{"formula": "Y2CI2", "sg": "P-3m1", "xc": "LDA", "remark": "doubtful: it includes the strain energy of another functional's geometry", "E_form [eV atom⁻¹]": -1.26}